| Crystal | Space group | System | Functional | Remark | Result |
|---|---|---|---|---|---|
| TaRh4Al5 | #123 | - | optB88-vdW | - | density of states within about 0.2 eV of the Fermi level 0.308 states/eV per atom |
| SrIr2Si2 | - | (100) film, about 8 Å thick (on the ordered crystal's own axes), with Co for the outermost Ir | DFT-r2SCAN | - | density of states within about 0.2 eV of the Fermi level 0.633 states/eV per atom |
| MgSc3Ni2 | #123 | (101) surface plane, slab thickness = 9.1 Å | DFT (LDA) | - | density of states within about 0.2 eV of the Fermi level 0.997 states/eV per atom |
| La3Cu2Zn | #123 | - | DFT-PBEsol | - | density of states within about 0.2 eV of the Fermi level 1.071 states/eV per atom; shear modulus (Hill average) 20.36 GPa; Young's modulus (Hill average) 54.62 GPa; elastic constant C11 76.06 GPa; elastic constant C12 49.50 GPa; elastic constant C13 48.41 GPa |
| HfAgZn | I4mm | (110) surface, 10.8 Å film | DFT (LDA) | - | density of states within about 0.2 eV of the Fermi level 0.707 states/eV per atom |
| Mg4La2IrRh | #38 | (010) surface plane, slab thickness = 4.1 Å | r2SCAN+SOC | doubtful | density of states within about 0.2 eV of the Fermi level 0.612 states/eV per atom |
| Mg3Y3IrZn2 | #189 | (10-10) surface plane, slab thickness = 18.5 Å | DFT-PBEsol | - | density of states within about 0.2 eV of the Fermi level 1.135 states/eV per atom |
| ScMnGe | #129 | (001) surface plane, slab thickness = 13.4 Å | HSE03 | - | density of states within about 0.2 eV of the Fermi level 0.360 states/eV per atom; spin polarisation near the Fermi level -61.61 %; largest spin moment on one atom 3.771 μB |
| LaCo4B4 | #86 | (001) surface plane, slab thickness = 7.5 Å | DFT-r2SCAN | - | density of states within about 0.2 eV of the Fermi level 0.585 states/eV per atom |
| MgNiSi | #129 | (100) surface plane, slab thickness = 5.8 Å | DFT (LDA) | doubtful | density of states within about 0.2 eV of the Fermi level 0.534 states/eV per atom |
| Fe3Al2B2 | #65 | (100) surface plane, slab thickness = 4.3 Å | DFT-HSE06 | - | density of states within about 0.2 eV of the Fermi level 0.227 states/eV per atom; spin polarisation near the Fermi level -7.12 %; largest spin moment on one atom 2.934 μB |
| PtTa2S2Se4 | #12 | two-dimensional structure, layer number N = 1 | r2SCAN+D3(BJ) | - | density of states within about 0.2 eV of the Fermi level 0.146 states/eV per atom |
| Sr2PdCuAs4 | - | (110)-oriented slab, slab thickness of about 8 Å, indexed in the ordered cell, Pd atoms nearest the surface replaced with Pt | DFT-r2SCAN | - | density of states within about 0.2 eV of the Fermi level 0.431 states/eV per atom |
| La2Au4Ag3 | #69 | - | r2SCAN+SOC | - | density of states within about 0.2 eV of the Fermi level 0.505 states/eV per atom |
| Hf2ZrNi | #123 | (110) surface plane, slab thickness = 6.7 Å | r2SCAN+rVV10 | - | density of states within about 0.2 eV of the Fermi level 1.128 states/eV per atom |
| W3Ag | #71 | (010) surface plane, slab thickness = 8.8 Å | DFT-PBEsol | - | density of states within about 0.2 eV of the Fermi level 0.813 states/eV per atom |
| Nb2B3 | #63 | (001) surface plane, slab thickness = 9.3 Å | DFT-PBEsol | - | density of states within about 0.2 eV of the Fermi level 0.300 states/eV per atom |
| Hf3ZrN3 | #160 | (11-20) surface plane, slab thickness = 4.8 Å | DFT-PBEsol | doubtful: the average over energy may be far from the value at the Fermi level itself, and can even change the other way | density of states within about 0.2 eV of the Fermi level 0.672 states/eV per atom |
| SrMgAg | - | (100)-oriented slab, slab thickness of about 9 Å, indexed in the ordered cell, Ag atoms nearest the surface replaced with Cu | DFT-HSE06 | - | density of states within about 0.2 eV of the Fermi level 0.453 states/eV per atom |
| TiPdP | #62 | (001) surface plane, slab thickness = 7.3 Å | MS-B86bl | - | density of states within about 0.2 eV of the Fermi level 0.823 states/eV per atom |
| BaZnSn2 | #63 | (001) surface plane, slab thickness = 9.5 Å | DFT-HSE06 | - | density of states within about 0.2 eV of the Fermi level 0.381 states/eV per atom |
| Ti3Ga | #221 | (111) surface plane, slab thickness = 6.9 Å | HISS | - | density of states within about 0.2 eV of the Fermi level 1.006 states/eV per atom |
| AuCu4 | #71 | - | DFT-r2SCAN | - | density of states within about 0.2 eV of the Fermi level 0.282 states/eV per atom |
| SrPd2Sb | #62 | (100) surface plane, slab thickness = 11.6 Å | DFT-r2SCAN | - | density of states within about 0.2 eV of the Fermi level 0.531 states/eV per atom |
| Ta3Nb5 | P4/mmm | (110) surface, 6.9 Å film | DFT-PBEsol | doubtful | density of states within about 0.2 eV of the Fermi level 1.176 states/eV per atom |
| NbPtSi | #62 | (010) surface plane, slab thickness = 5.7 Å | DFT-HSE06 | - | density of states within about 0.2 eV of the Fermi level 0.542 states/eV per atom |
| CaLa2Ni2 | #65 | - | DFT-PBEsol | - | density of states within about 0.2 eV of the Fermi level 0.897 states/eV per atom; shear modulus (Hill average) 14.37 GPa; Young's modulus (Hill average) 38.70 GPa; Poisson's ratio (Hill average) 0.347; longitudinal speed of sound in a polycrystal 3.280 km/s; transverse speed of sound in a polycrystal 1.589 km/s |
| La5Ga4Al | #123 | (101) surface plane, slab thickness = 3.6 Å | DFT-PBEsol | doubtful | density of states within about 0.2 eV of the Fermi level 1.353 states/eV per atom |
| MgHf5N6 | #12 | (010) surface plane, slab thickness = 14.2 Å | DFT-PBEsol | - | density of states within about 0.2 eV of the Fermi level 0.350 states/eV per atom |
| Mn2Pd6Ag | #12 | (100) surface plane, slab thickness = 16.4 Å | DFT-PBEsol | not the ground state | density of states within about 0.2 eV of the Fermi level 0.757 states/eV per atom; spin polarisation near the Fermi level 2.89 %; largest spin moment on one atom 4.141 μB |
| ZrMnPt2 | I4/mmm | - | mBEEF | - | density of states within about 0.2 eV of the Fermi level 0.516 states/eV per atom; mean Fermi velocity 4.451 10⁵ m/s; spin polarisation near the Fermi level -35.63 %; largest spin moment on one atom 4.065 μB |
| MoGeSi | P4/nmm | - | DFT-PBEsol | - | density of states within about 0.2 eV of the Fermi level 0.132 states/eV per atom |